Calculated properties

Q: What does PET-MAD-S 1.6 (machine-learned potential) give for ordered Ga₀.₆Al₀.₄As₀.₂Sb₀.₈ (R3m) (-1.6% [0001] uniaxial strain) (remark: without LO-TO splitting)?
A: The top zone-centre optical mode is 333 cm⁻¹.

Q: What does SevenNet-0+D3(BJ) (machine-learned potential) give for CsLaS₂ (cesium lanthanum sulfide) (R-3m) (at the lattice parameters of CsErS₂) (remark: without LO-TO splitting)?
A: The top zone-centre optical mode is 284 cm⁻¹.